Computed values

At the HISS level, a cadmium atom occupying a silicon lattice site in α-quartz silicon(IV) oxide [P3_221, trigonal] (spin-polarized, total moment 0 μB at charge state 0 and 1 μB at charge state -1) (remark: it has rearranged away from the named sites; a lower electronic state was found; one vibration describes it poorly; such values missed their lab check) shows a Huang–Rhys factor S for relaxation in charge state 0 from the geometry of charge state -1 of 72, an effective harmonic phonon energy of the q = 0 potential energy curve in the 0/-1 configuration coordinate diagram of 50 meV, a Huang–Rhys factor S for relaxation in charge state -1 from the geometry of charge state 0 of 210 and an effective harmonic phonon energy of the q = -1 potential energy curve in the 0/-1 configuration coordinate diagram of 24 meV. According to HSE06, a missing hafnium atom in monoclinic hafnium(IV) oxide (spin-polarized, total moment 0 μB at charge state 0 and 1 μB at charge state -1) (remark: a lower electronic state was found; one vibration describes it poorly; such values missed their lab check) has a Huang–Rhys factor S for relaxation in charge state 0 from the geometry of charge state -1 of 37, an effective harmonic phonon energy of the q = 0 potential energy curve in the 0/-1 configuration coordinate diagram of 63 meV, a Huang–Rhys factor S for relaxation in charge state -1 from the geometry of charge state 0 of 130 and an effective harmonic phonon energy of the q = -1 potential energy curve in the 0/-1 configuration coordinate diagram of 28 meV.